Computed values

Formula	Symmetry	System	Method	Remark	Result
Ti8GeSi7	P-1	neutral Si vacancy, site 2i at 0.24 0.78 0.87, Si-rich	DFT-r2SCAN	-	E<sub>f</sub> (unrelaxed) 2.78 eV
antifluorite Mg2Sn	Fm-3m	Ho on Mg's site	r²SCAN with HSE06 band edges	-	unpaired electron count excluding 4f shells at charge +1 0.00; unpaired electron count excluding 4f shells at charge 0 1
YScO2Se	P21/m	Sc vacancy, in the growth that favours it most	r²SCAN with HSE06 band edges	-	E<sub>f</sub>(q = +3, E<sub>F</sub> = E<sub>VBM</sub>) 3.05 eV; E<sub>f</sub>(q = -2, E<sub>F</sub> = E<sub>VBM</sub>) 6.38 eV; E<sub>f</sub>(q = -3, E<sub>F</sub> = E<sub>VBM</sub>) 7.22 eV
BaGeSiS<sub>4</sub>	P2<sub>1</sub>/m	Si vacancy (V<sub>Si</sub>), at the allowed chemical potentials that minimize its formation energy	r²SCAN+rVV10 with HSE06 band edges	-	formation energy ΔE<sub>f</sub> with the Fermi level at the center of the bandgap 2.40 eV
MgCd2Te3	Cc	Al on Mg's site, in the growth that favours it most	r²SCAN+rVV10 with HSE06 band edges	-	formation energy ΔE<sub>f</sub> with the Fermi level at the center of the bandgap -0.06 eV
CuPdSbS<sub>3</sub>	P2<sub>1</sub>2<sub>1</sub>2<sub>1</sub>	Cu vacancy (V<sub>Cu</sub>)	DD-RSH-CAM	-	acceptor level (0/1−) above E<sub>v</sub> 0.03 eV; acceptor level (0/1−) below E<sub>c</sub> 1.40 eV
chalcopyrite In<sub>0.5</sub>Al<sub>0.5</sub>As	I-42d	Ho dopant on an In site (Ho<sub>In</sub>), at the allowed chemical potentials that minimize its formation energy	r²SCAN+rVV10 with HSE06 band edges	-	E<sub>f</sub>(q = 0, E<sub>F</sub> = E<sub>VBM</sub>) 1.72 eV; E<sub>f</sub>(q = -1, E<sub>F</sub> = E<sub>VBM</sub>) 4.11 eV
Ca<sub>3</sub>GeN<sub>3</sub> (10-11) surface	R-3	outermost layer Ca, subsurface N	DFT-r2SCAN	-	filled surface-state position with respect to the VB maximum 0.12 eV; isotropic surface stress f (tensile positive) 0.6 N/m
BaZrGeO5	C2/c	(110) surface, ending in O over Ba, from the bulk band edges	DFT-r2SCAN	-	VBM depth below vacuum 7.32 eV
2H-MoS<sub>2</sub>	P6<sub>3</sub>/mmc	vacancy-Ta pair (V<sub>Mo</sub>–Ta<sub>Mo</sub>)	DFT-HSE06	-	pairing energy (Ta<sub>Mo</sub><sup>1-</sup> + V<sub>Mo</sub><sup>0</sup> + h⁺ -> (Ta<sub>Mo</sub>-V<sub>Mo</sub>)<sup>0</sup>, positive if bound) 0.45 eV; pairing energy (Ta<sub>Mo</sub><sup>1-</sup> + V<sub>Mo</sub><sup>0</sup> -> (Ta<sub>Mo</sub>-V<sub>Mo</sub>)<sup>1-</sup>, positive if bound) 0.30 eV; pairing energy (Ta<sub>Mo</sub><sup>1-</sup> + V<sub>Mo</sub><sup>1-</sup> -> (Ta<sub>Mo</sub>-V<sub>Mo</sub>)<sup>2-</sup>, positive if bound) -0.29 eV
TaAgAu	P4/nmm	(001) surface, ending in Ag over Au	DFT-r2SCAN	-	specific surface energy 0.86 J m-2
Tb<sub>3</sub>CuSiSe<sub>7</sub>	P6<sub>3</sub>	Si vacancy (V<sub>Si</sub>)	r²SCAN with HSE06 band edges	further charges may be stable	zero-phonon line for hole capture in charge state -4 1.37 eV; relaxation energy for hole capture in charge state -4 0.14 eV; avg. phonon energy (h⁺ capture at q = -4) 14 meV; HR factor S, lower limit (h⁺ capture, charge state -4) 9.9; classical nonradiative hole-trapping barrier (defect charge -4 before capture) 2.71 eV; free-to-bound emission peak (radiative hole capture, initial q = -4) 1.23 eV
ordered Hf<sub>0.5</sub>Ti<sub>0.5</sub>O<sub>2</sub>	P2/c	Nb dopant on a Ti site (Nb<sub>Ti</sub>)	DFT-HSE06	-	donor level (1+/0) above E<sub>v</sub> 3.77 eV; donor level (1+/0) below E<sub>c</sub> 1.06 eV
Y4Co4Ga	C2/m	(010) surface, ending in Y4Co4Ga over Y4Co4Ga	DFT-r2SCAN	-	WF 3.54 eV
hexagonal MnPtGa	P63/mmc	dilute Al solute	DFT-r2SCAN	it replaces Ga	enthalpy of solution at saturation -0.01 eV; volume change -0.4 Å³ per solute atom
orthorhombic YF<sub>3</sub> (010) surface	Pnma	outermost layer F, subsurface YF	DFT-r2SCAN	-	specific surface energy 0.65 J m-2